Cd2Mg3ZnO6 in P1 was studied in r2SCAN, where its lowest optical phonon at the zone centre (negative if imaginary) equals 76.04 cm⁻¹, its mean electronic relative permittivity equals 3.779 and its long-wavelength refractive index (mean over directions) equals 1.944.
Sc2GeTe in P63/mmc (+1.2% uniaxial strain along [11-20]) was studied in MACE-MPA-0 (machine-learned potential), where its lowest optical phonon at the zone centre (negative if imaginary) equals 74.02 cm⁻¹.
SnGe7Si4 in P1 (+0.8% biaxial strain in the (001) plane) was studied in PBEsol, where its lowest optical phonon at the zone centre (negative if imaginary) equals 60.33 cm⁻¹.
Within PBEsol, Mn4Al3Si in P4/mmm (+2.25% biaxial strain in the (001) plane) is found to have a lowest optical phonon at the zone centre (negative if imaginary) of 125.5 cm⁻¹.
Y6Pb3O2 in I4/mmm was studied in MACE-MPA-0 (machine-learned potential), where its lowest optical phonon at the zone centre (negative if imaginary) equals 36.05 cm⁻¹.
Within PET-OMAD-S (machine-learned potential), Ga3Al2P4Sb in R3m is found to have a lowest optical phonon at the zone centre (negative if imaginary) of 40.26 cm⁻¹.
NiCu3 in Pmmm was studied in EAM (force field), where its lowest optical phonon at the zone centre (negative if imaginary) equals 115.8 cm⁻¹.
Within r2SCAN, NiPtAl2 in P4/mmm is found to have a lowest optical phonon at the zone centre (negative if imaginary) of 108.9 cm⁻¹.
Within PBEsol, zinc-blende MgSe in F-43m (+2.4% biaxial strain in the (111) plane, other dimensions held) is found to have a lowest optical phonon at the zone centre (negative if imaginary) of 250.3 cm⁻¹, a mean electronic relative permittivity of 4.749, a long-wavelength refractive index (mean over directions) of 2.179 and a birefringence (extraordinary less ordinary index) of -0.005. When unstrained MgSe (phase not stated) is measured, the refractive index is 2.42 (at 589 nm). When unstrained MgSe (rock salt, Fm-3m) is measured, the electronic permittivity is 5.9.
Within LDA, CaCdGa3 in I-4m2 is found to have a lowest optical phonon at the zone centre (negative if imaginary) of 50.25 cm⁻¹.
Within HSE06, CrB in Cmcm (+0.75% shear strain between [001] and [010]) is found to have a lowest optical phonon at the zone centre (negative if imaginary) of 279.9 cm⁻¹.
Ti3Ir2Si3 in P-62m was studied in PET-OMAD-S (machine-learned potential), where its lowest optical phonon at the zone centre (negative if imaginary) equals 89.90 cm⁻¹.
Within PBEsol, YWO4 in Cmmm (-2% biaxial strain in the (001) plane) is found to have a lowest optical phonon at the zone centre (negative if imaginary) of -56.34 cm⁻¹.
CaZrSb in P4/nmm was studied in PBEsol, where its lowest optical phonon at the zone centre (negative if imaginary) equals 90.65 cm⁻¹, its resistivity from phonons at 300 K (in the basal plane) equals 15.62 μΩ cm, its resistivity from phonons at 300 K (along c) equals 229.8 μΩ cm, its electron-phonon coupling constant λ equals 0.155 and its electrons' mean free path at 300 K equals 19.55 nm.
Within PET-MAD-S 1.6 (machine-learned potential), Ba2Au3Pb in Pmm2 (on the lattice of Ba2Au3Ge) is found to have a lowest optical phonon at the zone centre (negative if imaginary) of 30.65 cm⁻¹.
CsRbMg2P2 in P4mm was studied in PBEsol, where its lowest optical phonon at the zone centre (negative if imaginary) equals 65.71 cm⁻¹, its mean electronic relative permittivity equals 6.557 and its long-wavelength refractive index (mean over directions) equals 2.561.
Within r2SCAN, Sr3BeN2O in P4/mmm is found to have a lowest optical phonon at the zone centre (negative if imaginary) of 81.18 cm⁻¹, a mean lattice thermal conductivity at 300 K of 5.472 W/(m K), a lattice thermal conductivity across the c axis at 300 K of 6.538 W/(m K), a lattice thermal conductivity along the c axis at 300 K of 3.339 W/(m K) and a mean lattice thermal conductivity at 300 K with a single isotope of each element of 5.488 W/(m K).
Cd3MgSTe3 in R3m was studied in r2SCAN, where its lowest optical phonon at the zone centre (negative if imaginary) equals 23.73 cm⁻¹, its mean lattice thermal conductivity at 300 K equals 4.095 W/(m K), its lattice thermal conductivity across the c axis at 300 K equals 4.378 W/(m K) and its mean lattice thermal conductivity at 300 K with a single isotope of each element equals 4.171 W/(m K).
Within PBEsol, Zr2NbCo2 in Immm (+2.4% biaxial strain in the (001) plane) is found to have a lowest optical phonon at the zone centre (negative if imaginary) of 125.6 cm⁻¹.
Cs2TiBr5I in I4mm was studied in PBEsol, where its lowest optical phonon at the zone centre (negative if imaginary) equals 29.64 cm⁻¹.
Ba4LiZn in P4/mmm was studied in PBEsol, where its lowest optical phonon at the zone centre (negative if imaginary) equals 29.35 cm⁻¹.
Within HSE06, MgCd3Hg2S6 in P3m1 is found to have a lowest optical phonon at the zone centre (negative if imaginary) of 23.75 cm⁻¹.
Within PBEsol, In4BiSb3 in I4mm (at 0.5 GPa) (remark: doubtful: it relaxed to a cell whose proportions differ from the given one's by over 8%) is found to have a lowest optical phonon at the zone centre (negative if imaginary) of 32.94 cm⁻¹.
Within PBEsol, In3Au4Sn in Im-3m is found to have a lowest optical phonon at the zone centre (negative if imaginary) of -31.35 cm⁻¹.